aqueous species Rh(C2O4)(H2O)4⁺, octahedral, singlet, ligand bound by 2 carboxyl O; ligand, in any protonation state: oxalate / B3LYP-D4/C-PCM with no outer waters / bond length from Rh to the ligand's carboxyl O: 1.991 Å / shortest bond length from Rh to water: 2.049 Å / longest bond length from Rh to water: 2.090 Å